Simulation summary

formula  symmetry  theory  remark  result
Hg₂CN₂Cl₂  P2₁/c, no. 14  r2SCAN shifted to the HSE06 gap  -  zero-frequency electronic refractive index 2.03; optical dielectric constant 4.13; refractive index at 589 nm 2.10; birefringence Δn at long wavelengths 0.244; birefringence Δn at 589 nm 0.273; constringence 20
Zn₃Au₅Ca₄  Pm, no. 6  DFT (r2SCAN)  -  V/N 21 Å³ per atom
Mg₂CaAs₂  P3̄m1, no. 164  DFT (r2SCAN)  -  ⟨V_Bader⟩(Ca) 14.5 Å3; ⟨V_Bader⟩(Mg) 6.8 Å3; ⟨V_Bader⟩(As) 44.2 Å3
SnV₄C₂Sb  P6̄m2, no. 187  DFT (r2SCAN)  -  width of the energy range where the principal components of Re ε differ in sign 0.00 eV; interband ε2 averaged over 800–2500 nm 47
ordered Hf₀.₂Ti₀.₈In  P4/mmm, no. 123  DFT (r2SCAN)  -  ρλ product along the least favorable axis 57.2 ×10⁻¹⁶ Ω m²
Al₈Pd₄Ca  I4/mmm, no. 139  DFT (r2SCAN)  -  Re(ε) at 633 nm -2.8; ε2 at 633 nm 14
Ga₂Zn₃Rh₂  C2/m, no. 12  DFT (r2SCAN)  -  interband ε2 averaged over 800–2500 nm 28
LaSr₂Si₄  Immm, no. 71  DFT (r2SCAN)  -  EFG tensor eigenvalue Vzz for Sr -0.84 ×10²¹ V/m²; strontium electric field gradient (EFG) asymmetry parameter 0.36; modulus of the strontium nuclear quadrupole coupling e²Qq/h 6.17 MHz; highest pure quadrupole resonance frequency of strontium 1.02 MHz; EFG tensor eigenvalue Vzz for La -2.86 ×10²¹ V/m²; lanthanum electric field gradient (EFG) asymmetry parameter 0.66
ordered RhSn₀.₇₅Si₀.₂₅  Pm, no. 6  DFT (r2SCAN)  -  Drude plasma frequency 4.70 eV; vF,rms 6.27 ×10⁵ m/s; product of electrical resistivity ρ and carrier mean free path λ 14.8 ×10⁻¹⁶ Ω m²; plasma frequency along the direction where it is lowest 2.53 eV; maximum Drude plasma frequency 5.93 eV; ρλ product along the best axis 9.28 ×10⁻¹⁶ Ω m²
Li3Y2NpS6  C2/m  DFT (r2SCAN)  -  closest Li–S contact distance 2.68 Å; closest Y–S contact distance 2.74 Å; closest Np–S contact distance 2.80 Å
FeSc₂Ge₂  C2/m, no. 12  DFT (r2SCAN)  metallic, and in good metals electrons carry most of the heat  B/G ratio 1.58; longitudinal acoustic velocity 5.84 km/s; transverse wave speed cT 3.43 km/s; average sound velocity 3.80 km/s; Debye temperature 436 K; minimum lattice contribution to the thermal conductivity 1.0 W m⁻¹ K⁻¹
Zn₂FeZr₆  P6̄2m, no. 189  DFT (r2SCAN)  -  volume magnetization μ0M 0.022 T; P(EF) -25 %
In₃Ti₂Mg  P4/mmm, no. 123  DFT (r2SCAN)  -  heat of formation -0.2 eV/atom
CsLiY2Te4  Cmcm  r2SCAN+rVV10  -  modulus of the lithium nuclear quadrupole coupling e²Qq/h 0.053 MHz; highest pure quadrupole resonance frequency of lithium 0.028 MHz; EFG tensor eigenvalue Vzz for Y -1.57 ×10²¹ V/m²; yttrium electric field gradient (EFG) asymmetry parameter 0.62
Y3(SeO3)4F  P63  hybrid DFT (HSE06)  -  theoretical VBM–CBM gap 6.2 eV
BiY₂CaO₆  R3, no. 146  r2SCAN shifted to the HSE06 gap  -  theoretical blueshift of the absorption onset from the bandgap 0.05 eV; optical absorption edge at 10 μm⁻¹ (direct transitions only) 1.34 eV; 589 nm absorption coefficient due to k-conserving transitions 0.00 per μm; ideal solar cell efficiency for a 0.5 μm thick absorber with direct absorption only 8.2 %